1. Co2P (Fm-3m), in the Ir2P lattice: DFT-PBEsol (remark: without LO-TO splitting) highest phonon wavenumber at q = 0 (without LO–TO splitting) 246 1/cm